First-principles data

PBEsol run on oxygen-deficient ferroelectric o-phase Hf0.25Zr0.75O2 (Pca2_1), uncompensated, O-site vacancy fraction 3.12%, σ = 0, Zr24Hf8O62 SQS (one configuration), monodomain, direction 1 = longest axis, direction 3 = +P defined from the fluorite structure (remark: not checked against measurements) finished: piezoelectric constant d33 = -4.1 pm/V, piezoelectric constant d31 = -1.5 pm/V, piezoelectric constant d32 = -2.5 pm/V, piezoelectric constant d15 = -2.7 pm/V, piezoelectric constant d24 = 8.9 pm/V, piezoelectric constant d33,f of a clamped film (along c) = -5.52 pm/V
HSE06 run on wurtzite AlN co-doped with Mg (12.5% of cation sites) and Hf (12.5% of cation sites), σ = 0, monodomain, single SQS configuration, Al36Mg6Hf6N48 (remark: the same calculation in r2SCAN+rVV10 missed its lab check) finished: piezoelectric constant d33 = 15.8 pm/V, piezoelectric constant d31 = -5.6 pm/V, piezoelectric constant d15 = -2.4 pm/V, piezoelectric constant d33,f of a clamped film (along c) = 10.20 pm/V